When Sn5SSe2Te2 in Imm2, No. 44 ((100) biaxial strain, ε = +1%) is calculated with PBE, the strain energy per atom is 1.199 meV atom⁻¹ and the average in-plane normal stress (+ tensile, − compressive) is 0.623 GPa.

When GeSi3 in Pmc2_1, No. 26 (shear strain of +4.5% between the [001] and [100] directions) is calculated with PBEsol, the strain energy per atom is 5.970 meV atom⁻¹ and the shear stress is 2.057 GPa.

When HfTi4C2N3 in R3m, No. 160 ((0001) biaxial strain, ε = +1%) is calculated with GFN1-xTB (tight binding), the strain energy per atom is 3.028 meV atom⁻¹ and the average in-plane normal stress (+ tensile, − compressive) is 4.173 GPa.

When GeSi5N8 in Pm (-1.6% biaxial strain in the (001) plane) is calculated with GFN1-xTB (tight binding), the strain energy per atom is 6.056 meV atom⁻¹ and the average in-plane normal stress (+ tensile, − compressive) is -5.302 GPa.

When TaNb2N3 in Cm, No. 8 (under biaxial strain of +3% in the (001) plane, other dimensions fixed) is calculated with PBE, the strain energy per atom is 43.16 meV atom⁻¹ and the average in-plane normal stress (+ tensile, − compressive) is 19.87 GPa.

When lanthanum yttrium oxide (LaYO3) in C2/m, No. 12 (under biaxial strain of -3% in the (001) plane, other dimensions fixed) is calculated with SevenNet-0 (machine-learned potential), the strain energy per atom is 26.77 meV atom⁻¹ and the average in-plane normal stress (+ tensile, − compressive) is -9.843 GPa.

When ScAlN2 in P3m1, No. 156 (under biaxial strain of +3% in the (0001) plane, other dimensions fixed) is calculated with PBE, the strain energy per atom is 24.26 meV atom⁻¹ and the average in-plane normal stress (+ tensile, − compressive) is 9.899 GPa.

We ran CHGNet 0.3.0 (machine-learned potential) on Ga2AlP3 in P3m1 (+2% biaxial strain in the (0001) plane) and found that its strain energy per atom is 5.080 meV atom⁻¹ and its average in-plane normal stress (+ tensile, − compressive) is 1.809 GPa.